Q: What does r²SCAN give for Mg2C (space group Fm-3m)?
A: The mean atomic volume is 13.3 Å³ per atom.

Q: What does GGA-PBE give for MgO2 (space group P6/mmm)?
A: The crystal density is 3.13 g/cm³, the E_coh per atom is 3.15 eV per atom and the N(E_F) is 0.46 per eV per atom.
In the lab, MgO2 (Pa-3) shows a density of 3.3 g/cm³ and a cohesive energy of 303.6 kcal/mol, or 4.388 eV per atom (single crystal, atomization enthalpy at 298.15 K).